Computed values

Task: estimate the r2SCAN+rVV10 result for Hf-doped rutile TiO$_2$ (1 Hf replacing Ti in 8 formula units) ((001)-oriented film under +2% biaxial strain, space group C2) (remark: not checked against measurements).
Answer: average length of the bonds to titanium 1.956 angstrom, minimum first-shell bond length R$_{min}$ of Ti 1.864 angstrom, effective number of neighbours coordinating titanium 5.6, maximum displacement d$_{max}$ of Ti from its ideal site 0.19 angstrom, average length of the bonds to hafnium 2.071 angstrom and minimum first-shell bond length R$_{min}$ of Hf 2.058 angstrom